Computed values

Within transition-state theory on rev-vdW-DF2 with r2SCAN+rVV10's prefactor, an isolated Co adatom on siloxane-terminated α-quartz SiO2(0001) (remark: the same calculation in r2SCAN+rVV10 missed its lab check on barriers; the search for paths was incomplete; the saddle is unconfirmed) is found to have an adatom hop rate per path along the second-easiest diffusion direction at 25 °C of 1.2e+11 s⁻¹. an isolated F adatom on the bare InP(110) surface was studied in transition-state theory on rev-vdW-DF2 with r2SCAN+rVV10's prefactor (remark: the same calculation in r2SCAN+rVV10 missed its lab check on barriers), where its adatom hop rate per path along the second-easiest diffusion direction at 25 °C equals 0.39 s⁻¹, its adatom hop rate per path along the second-easiest diffusion direction at 100 °C equals 150 s⁻¹, its adatom hop rate per path along the second-easiest diffusion direction at 250 °C equals 140000 s⁻¹ and its adatom hop rate per path along the second-easiest diffusion direction at 400 °C equals 6e+06 s⁻¹. Within transition-state theory on r2SCAN+rVV10 with rev-vdW-DF2's prefactor, a single V adatom on bare RuAl(110) (remark: this method missed its lab check on barriers; the program warned about an electronic state; functionals disagree on its spin; the slab's magnetism may be an artefact) is found to have an adatom hop rate per path along the second-easiest diffusion direction at 25 °C of 0.00014 s⁻¹, an adatom hop rate per path along the second-easiest diffusion direction at 100 °C of 0.32 s⁻¹, an adatom hop rate per path along the second-easiest diffusion direction at 250 °C of 2300 s⁻¹ and an adatom hop rate per path along the second-easiest diffusion direction at 400 °C of 310000 s⁻¹. Within transition-state theory on RPBE with r2SCAN+rVV10's prefactor, a single Ta adatom on W(100) (remark: the same calculation in r2SCAN+rVV10 missed its lab check on barriers) is found to have an adatom hop rate per path along the second-easiest diffusion direction at 25 °C of 1.5e-18 s⁻¹, an adatom hop rate per path along the second-easiest diffusion direction at 100 °C of 1.8e-12 s⁻¹, an adatom hop rate per path along the second-easiest diffusion direction at 250 °C of 1.6e-05 s⁻¹ and an adatom hop rate per path along the second-easiest diffusion direction at 400 °C of 0.11 s⁻¹. a single Au adatom on Ir(110) was studied in transition-state theory on PBEsol (remark: the same calculation in r2SCAN+rVV10 missed its lab check on barriers), where its adatom hop rate per path along the second-easiest diffusion direction at 25 °C equals 7.9e-06 s⁻¹, its adatom hop rate per path along the second-easiest diffusion direction at 100 °C equals 0.026 s⁻¹, its adatom hop rate per path along the second-easiest diffusion direction at 250 °C equals 260 s⁻¹ and its adatom hop rate per path along the second-easiest diffusion direction at 400 °C equals 43000 s⁻¹. an isolated V adatom on the bare AlN(10-10) surface was studied in transition-state theory on HSE06//r2SCAN+rVV10 with r2SCAN+rVV10's prefactor (remark: the same calculation in r2SCAN+rVV10 missed its lab check on barriers; assumes that the spin changes freely along the path), where its adatom hop rate per path along the second-easiest diffusion direction at 25 °C equals 1.3e-16 s⁻¹, its adatom hop rate per path along the second-easiest diffusion direction at 100 °C equals 9.4e-11 s⁻¹, its adatom hop rate per path along the second-easiest diffusion direction at 250 °C equals 0.00044 s⁻¹ and its adatom hop rate per path along the second-easiest diffusion direction at 400 °C equals 2.2 s⁻¹. Cl₁ on bare wurtzite ZnO(10-10) was studied in transition-state theory on r2SCAN+rVV10 (remark: this method missed its lab check on barriers; may depend on the cell and k-mesh), where its adatom hop rate per path along the second-easiest diffusion direction at 25 °C equals 2e-06 s⁻¹, its adatom hop rate per path along the second-easiest diffusion direction at 100 °C equals 0.012 s⁻¹, its adatom hop rate per path along the second-easiest diffusion direction at 250 °C equals 250 s⁻¹ and its adatom hop rate per path along the second-easiest diffusion direction at 400 °C equals 60000 s⁻¹. Within transition-state theory on PBEsol, a single Si adatom on Rh(110) (remark: the same calculation in r2SCAN+rVV10 missed its lab check on barriers) is found to have an adatom hop rate per path along the second-easiest diffusion direction at 25 °C of 1.7e-13 s⁻¹, an adatom hop rate per path along the second-easiest diffusion direction at 100 °C of 2.1e-08 s⁻¹, an adatom hop rate per path along the second-easiest diffusion direction at 250 °C of 0.013 s⁻¹ and an adatom hop rate per path along the second-easiest diffusion direction at 400 °C of 22 s⁻¹.